DFT results

According to r2SCAN on HSE06 geometries, the (Ga$_{Al}$ + O$_{N}$) complex in wurtzite aluminum nitride (P6$_{3}$mc) (charge 0, spin 1/2, about Cs symmetry, nucleus: Al with 4 N at 1.89 to 1.90 Å, 5.34 Å from the atom with the most spin, mean of 2 alike) (remark: this charge is never the stable one; the isotropic part lacks core polarization) has an isotropic ²⁷Al hyperfine coupling a of 7.55 MHz and an axial ²⁷Al hyperfine coupling b (A∥ = a + 2b) of 0.40 MHz.
At the r2SCAN on HSE06 geometries level, Ga on Al's site next to Ga on Al's site in α-Al2O3 (R-3c) (charge +1, spin 1/2, about C1 symmetry, nucleus: Al with 6 O at 1.84 to 1.96 Å, 1.91 Å from the atom with the most spin) (remark: the isotropic part lacks core polarization) shows an isotropic ²⁷Al hyperfine coupling a of -14.3 MHz and an axial ²⁷Al hyperfine coupling b (A∥ = a + 2b) of 0.68 MHz.